## rhombohedral potassium hexafluoroplatinate(V) (space group R-3m, no. 166)
BLYP results
D(E) averaged from about 0.4 eV below to about 0.4 eV above EF: 0.874 states/eV per atom

## rock-salt NbC (space group Fm-3m), Ru substituting for Nb, 1 in 16
r²SCAN+SOC results
D(E) averaged from about 0.4 eV below to about 0.4 eV above EF: 0.396 states/eV per atom

## La2Cu4Ga3Sn (space group P-4m2), neutral Cu-on-Ga antisite (5-fold site), 30-atom cell
DFT-HSE06 results
D(E) averaged from about 0.4 eV below to about 0.4 eV above EF: 0.431 states/eV per atom

## NiAl2O4 (space group I41/amd), Na substituting for Ni, 1 in 4
DFT-HSE06 results
D(E) averaged from about 0.4 eV below to about 0.4 eV above EF: 0.009 states/eV per atom
net spin magnetic moment per cell: 7 μB
maximum spin magnetic moment on a single atom: 2.089 μB

## monoclinic Mo4Al4B15C (space group Cm, no. 8)
DFT-HSE06 results
D(E) averaged from about 0.4 eV below to about 0.4 eV above EF: 0.225 states/eV per atom

## rhombohedral Y8CTe3S3 (space group R-3m, no. 166), P(S) center, site fraction 1/6
DFT-HSE06 results
D(E) averaged from about 0.4 eV below to about 0.4 eV above EF: 0.392 states/eV per atom

## tetragonal ZrTa2Si2 (space group P4/mbm, no. 127), Ti(Zr) center, site fraction 1/6
r²SCAN+SOC results
D(E) averaged from about 0.4 eV below to about 0.4 eV above EF: 0.292 states/eV per atom

## trigonal MnFe3Se4F4 (space group P3m1, no. 156)
r²SCAN+rVV10 results
D(E) averaged from about 0.4 eV below to about 0.4 eV above EF: 0.542 states/eV per atom
spin polarization around the Fermi energy: -26.46 %
maximum spin magnetic moment on a single atom: 4.037 μB

## hexagonal BaPt2In (space group P6_3/mmc, no. 194), Rb(Ba) center, site fraction 1/8
DFT-HSE06 results
D(E) averaged from about 0.4 eV below to about 0.4 eV above EF: 0.331 states/eV per atom

## triclinic Na3Pb2Cl8 (space group P-1, no. 2)
DFT-r2SCAN results
D(E) averaged from about 0.4 eV below to about 0.4 eV above EF: 0.282 states/eV per atom

## cubic Mg7Sb (space group Fm-3m, no. 225), Li(Mg) center (next to 12 Mg), site fraction 1/28
DFT-HSE06 results
D(E) averaged from about 0.4 eV below to about 0.4 eV above EF: 0.323 states/eV per atom

## rhombohedral Pt2BiSe3 (space group R-3m, no. 166), In(Bi) center, site fraction 1/4
HSE06+D3(BJ) results
D(E) averaged from about 0.4 eV below to about 0.4 eV above EF: 0.299 states/eV per atom

## rhombohedral BaSrRhGe (space group R3m, no. 160), Mg(Sr) center, site fraction 1/7
DFT-HSE06 results
D(E) averaged from about 0.4 eV below to about 0.4 eV above EF: 0.740 states/eV per atom

## monoclinic Ge5Si2C (space group Pm, no. 6), neutral V(C) center, 32 atoms/cell
DFT-r2SCAN results
D(E) averaged from about 0.4 eV below to about 0.4 eV above EF: 0.174 states/eV per atom

## monoclinic Zr10AlSnSb4 (space group C2, no. 5)
r²SCAN+SOC results
D(E) averaged from about 0.4 eV below to about 0.4 eV above EF: 0.677 states/eV per atom

## cubic TbCu4In (space group F-43m, no. 216), Sc(Tb) center, site fraction 1/4
DFT-HSE06 results
D(E) averaged from about 0.4 eV below to about 0.4 eV above EF: 0.165 states/eV per atom
spin polarization around the Fermi energy: -6.24 %
net spin magnetic moment per cell: 18.08 μB
maximum spin magnetic moment on a single atom: 6.057 μB